DFT results

According to r2SCAN, Li7Pt (P-6m2) has a formation energy of -0.18 eV per atom. At the r2SCAN+U+rVV10 level, CrSrTeO6 (P-421m, #113) shows a formation energy of -1.89 eV per atom. At the r2SCAN level, RbFe2P2O8 (I-4, #82) shows a formation energy of -2.13 eV per atom. At the r2SCAN+rVV10 level, BiCdO2Cl (I4mm) shows a formation energy of -1.36 eV per atom. According to PBEsol, Ti2NiP2 (Pmc21) has a formation energy of -1.14 eV per atom. At the r2SCAN+U level, MnFe2TcO6 (Pc) shows a formation energy of -1.78 eV per atom. According to r2SCAN+U, CrNiPr2O6 (P21/c, #14) has a formation energy of -2.79 eV per atom. According to PBE, AlLu3O6 (Cmc21, #36) has a formation energy of -3.37 eV per atom.